Computed values

PBEsol + Boltzmann transport with a constant mean free path predicts that LiPtIn2 in Fm-3m, cubic (r2SCAN-relaxed structure) (remark: the same calculation in r2SCAN missed its lab check) has an ordinary low-field Hall coefficient RH at 295 K (negative for electrons) of 2.69 ×10⁻¹⁰ m³/C.
r²SCAN+rVV10 gives a free-standing (110) slab of tetragonal (P42/nmc) ZrO2 with 8 cation layers (indexed with a = 3.6 Å, b = 3.6 Å, c = 5.2 Å, 2 × (O → 2 F) per 26 Å² surface cell on each side) (remark: not checked against measurements; it may have no barrier to the lower form; only metastable) a surface formation energy (mean of both faces, relative to the crystal and free HF and H2O at 0 K) of -1.3 J m-2, a formation energy relative to bulk monoclinic P21/c and gas-phase HF and H2O at 0 K of -212.1 meV per cation, a total-energy change per oxygen atom of the bare film replaced by 2 F, with uptake of HF and release of H2O (exothermic if negative) of -2.776 eV, an energy relative to the most stable structure found for this film of 33 meV per cation, an absolute vacuum-level difference between the two surfaces of 0.00 eV and an ionisation energy change ΔIE from the bare film (bulk band-edge reference, two-face average) of 0.08 eV.
r2SCAN gives an O atom (bonded to 1 In and 2 Ga; 3.47 Å from the defect) at interstitial H (charge -1; as a hydroxyl; nearest metals Ga at 2.3 Å, Zn at 2.5 Å, Ga at 2.7 Å, Ga at 2.8 Å and Zn at 3.0 Å) in a-InGaZnO4 at a low density of 4.75 g/cm³ (remark: such values missed their lab check; a learned potential made the glass; it may ionize in a larger cell; metals trap two of the electrons, and in HSE06 such forms are almost never as stable as charge +1; includes a lasting rearrangement of the glass) a C_Q(¹⁷O) of 5.31 MHz and an EFG asymmetry parameter η of 0.41.
r2SCAN gives a Zn atom (neighbours O at 1.90, 1.98 and 1.98 Å; H at 1.76 Å; nearest metal Zn at 2.99 Å; 1.76 Å from the defect) at an O vacancy holding one H (charge -1; as H on metal; the missing O was bonded to 2 In and 2 Zn; nearest metals Zn at 1.9 Å, In at 1.9 Å, Zn at 2.3 Å, In at 2.6 Å and Zn at 3.7 Å) in amorphous In-Ga-Zn-O (In:Ga:Zn = 2:1:3) (remark: such values missed their lab check; a learned potential made the glass; it may ionize in a larger cell; metals trap two of the electrons, and in HSE06 such forms are almost never as stable as charge +1) a nuclear quadrupole coupling constant C_Q of ⁶⁷Zn of 24.1 MHz and an EFG asymmetry parameter η of 0.81.